Compound & Space group & Case & Method & Remark & Result \\
\hline
O8 Sn1 Sr1 V2 & C2/c & electron transport & r2SCAN with spin–orbit coupling & - & largest ratio of power factor to scattering time at 300 K 15 ×10¹⁰ W/(m K² s); largest ratio of power factor to scattering time at 600 K 22 ×10¹⁰ W/(m K² s); largest ratio of power factor to scattering time at 900 K 23 ×10¹⁰ W/(m K² s) \\
SnGe7Te8 & R3m & - & r2SCAN+rVV10 and r2SCAN & - & electron–LO-phonon coupling constant αe 0.199; electron polaron binding energy 3.6 meV; polaron effective mass m*p (electron) 0.20 m_e; hole–LO-phonon Fröhlich coupling αh 0.120; Eb (hole polaron) 2.2 meV; polaron effective mass mp* (holes) 0.083 m_e \\
silver gallium telluride & P4̄m2 & - & HSE06 with spin–orbit coupling & - & intrinsic Saa(300 K) -289 μV/K; intrinsic Saa(600 K) -214 μV/K; intrinsic Saa(900 K) -170 μV/K; intrinsic Seebeck coefficient along the c axis at 300 K -383 μV/K; intrinsic Seebeck coefficient along the c axis at 600 K -223 μV/K; intrinsic Seebeck coefficient along the c axis at 900 K -166 μV/K \\
ordered MgSe₀.₇₅S₀.₂₅ & Pmn2₁ & - & r2SCAN & signs depend on the cell's orientation & SHG tensor component d32 1.19 pm/V; SHG tensor component d31 1.18 pm/V; SHG tensor component d33 -0.52 pm/V \\